DFT results

At the LDA level, Ruddlesden–Popper Li<sub>2</sub>SrNb<sub>2</sub>O<sub>7</sub> (I4/mmm) shows a conduction-band effective mass of 0.40 m0. At the PBEsol level, ScV2N2Br (P-6m2) (+1.5% uniaxial strain along [1-100]) shows a mean density of states in a window of roughly ±0.2 eV centred on E<sub>F</sub> of 0.703 states/eV per atom, a ΔE vs. the undeformed cell of 2.237 meV/atom and a stress along the uniaxial loading direction (positive for tension) of 3.757 GPa. According to PBEsol, IrNiGeSi (Pmc2<sub>1</sub>) (uniaxial [010] strain of -0.5%) has an average volume per atom of 13.7 Å3/atom. At the rigid-ion Morse (force field) level, rutile tin dioxide (P4<sub>2</sub>/mnm) (+3% (001) biaxial strain, out-of-plane dimension fixed) shows a ΔE vs. the undeformed cell of 29.99 meV/atom and an average in-plane stress (σ<sub>xx</sub> + σ<sub>yy</sub>)/2 (tensile > 0) of 12.37 GPa. According to SevenNet-0+D3(BJ) (machine-learned potential), the lanthanum lutetium scandium oxide LaLuSc<sub>2</sub>O<sub>6</sub> (Pm) has a ΔH<sub>f</sub> of -3.57 eV atom⁻¹. At the PBE+D3(BJ) level, Bi<sub>2</sub>Sb<sub>2</sub>Se<sub>3</sub>Te<sub>3</sub> (Cm) (+3% (001) biaxial strain, out-of-plane dimension fixed) shows a theoretical band gap of 0.15 eV. According to PBEsol, HfTa2TiO8 (Cmm2) has an average volume per atom of 11.7 Å3/atom. According to HSEsol, a sheet of Sb2Te2S has a valence band maximum below the vacuum level of 5.38 eV. According to r2SCAN, intermetallic TiFe (Pm-3m) (biaxial ε<sub>∥</sub> = +2.4%, (001) plane) has a ⟨v<sub>F</sub>⟩ of 5.563 10⁵ m/s, a ΔE vs. the undeformed cell of 21.21 meV/atom and an average in-plane stress (σ<sub>xx</sub> + σ<sub>yy</sub>)/2 (tensile > 0) of 10.62 GPa. According to PBE, intermetallic HfV (P-6m2) has a net magnetic moment μ of 0.54 μB/atom. At the PBE+U level, intermetallic Gd<sub>12</sub>Co<sub>4</sub>GaAl (Immm) shows a cell parameter a of 9.385 Å, a unit-cell edge length b of 9.666 Å and a unit-cell edge length c of 10.14 Å. At the PBE level, a two-dimensional crystal of ordered MoSe<sub>1.5</sub>Te<sub>0.5</sub> shows an average two-dimensional elastic modulus E<sub>2D</sub> of 96.22 N/m.